First-principles data

With GGA-PBE, we obtain for SrB4O7 (C2) a magnetization M of 0.00 μB per atom.
With r²SCAN, we obtain for CoMo4B3 (I4/mcm) a magnetization M of 0.00 μB per atom.